{"compound": "gaseous SnCl2(NHMe2)", "system": "name: dichloro(dimethylamine)tin", "method": "ωB97X-D3(BJ)", "Sn-Cl distance (center to ligand) [Å]": 2.404, "Sn-N distance [Å]": 2.334, "Cl-Sn-Cl angle [degrees]": 96, "Cl-Sn-N angle [degrees]": 85}